Calculated properties

1. Rb2TaO3(OH) (space group Cm): r²SCAN high-frequency dielectric constant ε_∞ (r2SCAN) 3.41
2. LiPb3 (space group Pm-3m, No. 221): linear response in PBEsol, with spin-orbit coupling electron-phonon coupling constant λ including spin-orbit coupling 1.34
3. Ca2Ge3La3 (space group P6_3/mcm, No. 193): r²SCAN D_calc 5.05 g/cc, N(E_F) 0.16 per eV per atom
4. DyTl4 (space group Cmmm, No. 65): r²SCAN enthalpy of formation -0.19 eV atom⁻¹